Computed values

| Compound | Space group | Case | Theory | Result |
|---|---|---|---|---|
| Ge7 Si1 | #38 | +2% uniaxial strain along [010], other dimensions held | PET-MAD-S 1.6 (machine-learned potential) | frequency of the lowest Γ-point optical mode (negative values denote imaginary frequencies) 61.85 cm-1 |
| half-Heusler MgAuSn | - | at 6 GPa | r²SCAN | frequency of the lowest Γ-point optical mode (negative values denote imaginary frequencies) 151.5 cm-1 |
| Ag1 Al1 Te2 | #164 | +3% biaxial strain in the (0001) plane, other dimensions held | PET-OMat-S (machine-learned potential) | frequency of the lowest Γ-point optical mode (negative values denote imaginary frequencies) 30.22 cm-1 |
| Mo1 W1 | #65 | +1% uniaxial strain along [001] | GGA-PBE | frequency of the lowest Γ-point optical mode (negative values denote imaginary frequencies) 132.1 cm-1 |
| Al1 Ga5 Se6 | - | 2D form, +1.5% biaxial strain in its plane | PET-MAD-S 1.6+D3(BJ) (machine-learned potential) | frequency of the lowest Γ-point optical mode (negative values denote imaginary frequencies) 55.24 cm-1 |
| S2 Se6 Sn1 Zr3 | #6 | - | PET-MAD-S 1.6+D3(BJ) (machine-learned potential) | frequency of the lowest Γ-point optical mode (negative values denote imaginary frequencies) 24.26 cm-1 |
| InYN2 | R3m | - | WC | frequency of the lowest Γ-point optical mode (negative values denote imaginary frequencies) 81.41 cm-1 |
| Hf1 Li2 Se6 W1 | #146 | - | PET-MAD-S 1.6 (machine-learned potential) | frequency of the lowest Γ-point optical mode (negative values denote imaginary frequencies) 43.33 cm-1 |
| C1 Si1 W2 | #123 | on the lattice of Ta2SiC | GGA-PBE | frequency of the lowest Γ-point optical mode (negative values denote imaginary frequencies) -142.2 cm-1 |
| Nb1 W4 | #69 | - | PET-OMat-S (machine-learned potential) | frequency of the lowest Γ-point optical mode (negative values denote imaginary frequencies) 74.71 cm-1 |
| cubic Ca$_3$PCl$_3$ | - | +1.2% shear strain between [110] and [001] | GGA-PBEsol | frequency of the lowest Γ-point optical mode (negative values denote imaginary frequencies) 66.64 cm-1; relative permittivity ε$_r$ (electronic contribution, averaged over directions) 4.634; zero-frequency electronic refractive index (directional average) 2.153 |
| N5 Nb2 Ti2 Zr1 | #8 | - | PET-OMat-S (machine-learned potential) | frequency of the lowest Γ-point optical mode (negative values denote imaginary frequencies) 74.01 cm-1 |
| Co1 Ir1 Mo1 Ni1 | #47 | - | GGA-PBEsol | frequency of the lowest Γ-point optical mode (negative values denote imaginary frequencies) 47.94 cm-1 |
| Al3P2As | P3m1 | -3.6% biaxial strain in the (0001) plane, other dimensions held | GGA-PBEsol | frequency of the lowest Γ-point optical mode (negative values denote imaginary frequencies) 65.57 cm-1; relative permittivity ε$_r$ (electronic contribution, averaged over directions) 8.622 |
| CuPt-ordered GaAlAs$_2$ | - | +3% uniaxial strain along [1-100], other dimensions held | GGA-PBE | frequency of the lowest Γ-point optical mode (negative values denote imaginary frequencies) 66.25 cm-1 |
| C1 Mo2 N2 Nb1 | #156 | - | SevenNet-0 (machine-learned potential) | frequency of the lowest Γ-point optical mode (negative values denote imaginary frequencies) 91.53 cm-1 |